First-principles data

With DFT-PBEsol, we obtain for HfGeO4 (space group P4/nbm) an E_Hill of 199.9 GPa.